Computed values

r2SCAN+rVV10//rev-vdW-DF2 run on SiH2Cl2(ads) → SiHCl2(ads) + H(ads) on the Mo(321) surface (remark: the same calculation in rev-vdW-DF2 missed its lab check; it probably has a faster way to split; the saddle is mainly another motion than the bond's breaking; further bonds break past the saddle) finished: E_a from the adsorbed reactant = 0.10 eV, transition-state energy relative to the gas-phase reactant = -0.86 eV
ωB97M-V//ωB97X-D3(BJ) run on the gas-phase dissociative electron attachment e⁻ + W(CO)4(CNMe) → W(CO)4⁻ + CNMe, CNMe: methyl isocyanide (remark: not checked against measurements) finished: thermochemical threshold at 0 K = 0.20 eV
r²SCAN run on F dopant at the O site of amorphous Ga-Zn-O with cation ratio Ga:Zn = 1:5, O site whose first shell was Zn at 1.82, 2.05, 2.12 and 2.18 Å, electron chemical potential at the CBM, atomic chemical potentials set by ½F2 and ½O2 (remark: a learned potential made the glass; not checked against measurements; one site in one model) finished: E^f (q = +1) = -0.92 eV
LAK ΔSCF on r2SCAN geometries run on In-Ga-Zn oxide (amorphous, 1:1:2 metal atomic ratio), Zn atom (neighbours O at 1.91, 1.92 and 2.00 Å; H at 1.69 Å; nearest metal In at 3.02 Å; 1.69 Å from the defect) at an O vacancy holding two H (charge 0; as two H on metals; the missing O was bonded to 3 In and 1 Zn; nearest metals In at 2.1 Å, Zn at 2.3 Å, In at 2.5 Å, In at 2.6 Å and Zn at 3.4 Å) (remark: not checked against measurements; a learned potential made the glass; includes a lasting rearrangement of the glass) finished: XPS chemical shift ΔE_b of the Zn 2p level relative to its mean in the defect-free film = 0.44 eV
r2SCAN on r2SCAN+rVV10 geometries run on bare Rh(111), surface Rh atom (bonded to 9 Rh, and to C and Co of the adsorbate; 0.2 Å above the adsorbate-free surface's top heavy atom; one of 2 alike) beside reacted dicobalt hexacarbonyl tert-butylacetylene (split into C10H10Co2O4 (on Rh) and 2 × CO (on Rh)), coverage 1.01 per nm² (remark: other products may be lower) finished: ground-state partial charge on Rh from Bader analysis = 0.01 e, final-state Bader charge of Rh, including the core-hole charge = -0.10 e, initial-state ΔBE(Rh 3d5/2) range across like atoms (max − min) = 0.22 eV
rev-vdW-DF2//r2SCAN+rVV10 run on a-SiO2 with an OH site density of 4.1 sites/nm², bis(cyclopentadienyl)dimethylhafnium adsorbed on a full inhibitor layer of acetic acid (bound by AcOH + OH* → C2H3O2* + H2O; 3.4 per nm²), surface cell area 1.45 nm² (remark: not checked against measurements; one patch of a glass that a learned potential made; the slab has a lower form) finished: molecular adsorption energy (negative if bound) = -0.69 eV
ωB97M-V//r2SCAN+rVV10 with a CCSD(T) cluster correction run on β-Si3N4(0001) surface with 6.0 NH2/nm² and 6.0 NH/nm², reaction N-SiH2I* + NH3 → N-SiH2(NH2)* + HI (co-reactant's ligand exchange; following N-H* + SiH2I2 → N-SiH2I* + HI; the grafted Si is bonded to one NH of the surface), 1.50 nm² supercell (remark: r2SCAN+rVV10 missed its lab check on barriers) finished: E_a (relative to the adsorbed state) = 0.45 eV, TS energy vs. separated reactants = 0.15 eV, ΔE‡_rev (adsorbed products) = 0.57 eV, max(E_j − E_i) over all states i and later states j of the reaction path, including the desorbed state = 0.85 eV
B2GP-PLYP-D3(BJ)//ωB97X-D3(BJ) run on gaseous SiCl3(OCH2CF3), name: trichloro(2,2,2-trifluoroethoxy)silane (remark: not checked against measurements) finished: IE_v = 12.02 eV, adiabatic ionization potential = 11.02 eV, adiabatic electron affinity EA_ad = 0.65 eV, vertical photodetachment energy of the anion = 2.87 eV
r2SCAN-D4//ωB97X-D3(BJ) run on gas-phase ion-pair formation e⁻ + nPrCHO → nPr⁺ (rearranged) + HCO⁻ + e⁻, parent molecule: butanal (remark: not checked against measurements) finished: thermochemical threshold at 0 K = 10.29 eV
r2SCAN+rVV10 run on tetragonal (P42/nmc) Hf0.5Zr0.5O2 with Mg on 3.12% of the cation sites and compensating vacancies on 1.56% of the O sites, clamped to the polar phase's (001) plane at 0% biaxial strain, in its own lowest orientation, one quasi-random Zr16Hf15MgO63 cell finished: ECN(Mg) = 4.5, average bond length of Mg = 2.062 Å, ECN(Hf) = 6.4, average bond length of Hf = 2.128 Å, ECN(Zr) = 6.5, average bond length of Zr = 2.148 Å
ωB97M-V//ωB97X-D3(BJ) run on gas-phase dissociation ZrH(NHMe)3⁺ → ZrH(NHMe)2⁺ + NHMe (remark: not checked against measurements) finished: dissociation energy at 0 K = 2.21 eV
transition-state theory on rev-vdW-DF2//r2SCAN+rVV10 run on a-HfO2 with an OH site density of 6.7 sites/nm², (dimethylamino)trimethylsilane adsorbed, surface cell area 1.19 nm² (remark: not checked against measurements; one patch of a glass that a learned potential made) finished: Arrhenius activation energy for molecular desorption (250 °C) = 0.75 eV, log10 of the molecular desorption rate constant in s⁻¹ at 150 °C = 10.4, log10 of the molecular desorption rate constant in s⁻¹ at 250 °C = 12.1
CCSD(T)//ωB97X-D3(BJ) run on I⁻ + Ti channel in DEA to gaseous TiI (remark: not checked against measurements; a ground state's spin is unsure) finished: thermochemical threshold at 0 K = -0.18 eV
r2SCAN+rVV10 run on magnesium- and silicon-codoped wurtzite Al0.75Sc0.25N, with 2.08% and 2.08% of cation sites occupied, respectively, σ = 0, monodomain, single SQS configuration, Al34Sc12SiMgN48 finished: clamped-ion piezoelectric stress constant e33 = -0.51 C/m², internal-relaxation part of the piezoelectric stress coefficient e33 = 2.68 C/m², clamped-ion elastic constant C33 = 389 GPa
optB88-vdW//rev-vdW-DF2 run on reaction cyclo[CH2CH2CH2CH2CH]* → cyclo[CH2CH2CH2CHCH]* + H* on Al-terminated γ-TiAl(110) (remark: the same calculation in rev-vdW-DF2 missed its lab check) finished: E_a from the adsorbed reactant = 0.88 eV
transition-state theory on rev-vdW-DF2//r2SCAN+rVV10 run on clean W(110) surface, reaction [CH3O3S]* + Mo(CO)6 → [CH3O3S]Mo(CO)5* + CO at a full inhibitor layer of methanesulfonic acid (bound by MeSO3H → CH3SO3* + ½ H2; 6.1 per nm²), A = 1.48 nm², P = 10 Pa (remark: not checked against measurements; with estimated vibrations) finished: Arrhenius activation energy of the reaction from the adsorbed state at 250 °C = 1.21 eV, log10 of the forward rate constant from the adsorbed state (s⁻¹) at 250 °C = -1.7, log k_b (base 10, backward reaction, s⁻¹) at 250 °C = 8.7, log10 of the probability of reaction per gas-surface collision at 250 °C = -16.4
HSE06 (relaxed in HSE06) run on interstitial O in amorphous Ga-Zn oxide (Ga:Zn = 5:1), at a site where it rests at charge 0 as a peroxide ion, with O bonded to Ga at 1.94 Å, Ga at 2.27 Å, and O bonded to Ga at 1.92 Å, Zn at 2.25 Å, Ga at 2.32 Å, Fermi level at the conduction band minimum, against ½O2 (remark: a learned potential made the glass; not checked against measurements, and a related check on crystals missed; one site in one model) finished: E^f (q = 0) = 1.39 eV, E^f (q = -1) = -0.50 eV, E^f (q = -2) = -2.36 eV
r²SCAN run on additional molybdenum atom in the amorphous Al2O3 matrix, charge state q = +3, lowest-energy site per supercell, averaged over supercells (remark: a learned potential made the glass) finished: net Bader charge of Mo = 1.88 e, total spin moment M_tot = 3 μ_B
r2SCAN+rVV10 with HSE06 band edges run on 2H-molybdenum disulphide [P6_3/mmc], Be_Mo center, chemical potentials referenced to the elemental phases (remark: not checked against measurements) finished: midgap formation energy = 4.46 eV, most stable charge state with the Fermi level at midgap = -1 e
rev-vdW-DF2 run on Si-terminated hexagonal MoSi2(10-11) with one Mo atom 2.4 Å below the surface replaced by Ge (remark: metastable, as a structure with a displaced host atom lies over 1 eV lower) finished: height of the germanium atom over the uppermost atoms of the pristine surface = -2.46 Å, off-site displacement of Ge = 0.37 Å, d_min(Ge–Si) = 2.53 Å, d_min(Ge–Mo) = 2.87 Å, net Bader charge of Ge = -0.14 e, maximal displacement magnitude among host atoms = 0.36 Å
LAK on r2SCAN geometries run on amorphous phase of InGaZnO4 (270 K/ps quench), O atom (bonded to 1 In and 2 Ga; 1.62 Å from the defect) at interstitial H (charge -1; as a hydroxyl; nearest metals Zn at 2.5 Å, Ga at 2.6 Å, Zn at 2.6 Å, Ga at 2.8 Å and In at 2.8 Å) (remark: such values missed their lab check; a learned potential made the glass; it may ionize in a larger cell; metals trap two of the electrons, and in HSE06 such forms are almost never as stable as charge +1) finished: ¹⁷O quadrupolar coupling constant C_Q = 3.43 MHz
r²SCAN run on In-Ga-Zn oxide (amorphous, 5:1:6 metal atomic ratio), In atom (bonded to 4 O and 1 H; to 4 O without the defect; 2.03 Å from the defect) at interstitial H (charge -1; as H on metal; nearest metals Zn at 1.7 Å, In at 2.0 Å, In at 2.6 Å, Zn at 3.0 Å and Ga at 3.1 Å) (remark: not checked against measurements; a learned potential made the glass; usually not the lowest form at this charge; without the cell's charged background, about 0.2 eV higher per unit of positive charge; with the core hole its sign may differ) finished: initial-state contribution to the In 1s binding energy shift from the average over In atoms in the defect-free film = 0.15 eV, change in the atom's initial-state In 1s binding energy on introducing the defect = 0.06 eV
r2SCAN+rVV10//rev-vdW-DF2 run on SiC* → C* + Si* on Al/Ir-terminated IrAl(110) (remark: not checked against measurements) finished: surface reaction energy ΔE, each adsorbate in its own cell = -0.37 eV
r2SCAN+rVV10 run on wurtzite GaN with In on 8.33% of the cation sites, (0001) film at -3% biaxial strain, one quasi-random Ga44In4N48 cell (remark: not checked against measurements) finished: a = 3.111 Å, lattice parameter c = 5.300 Å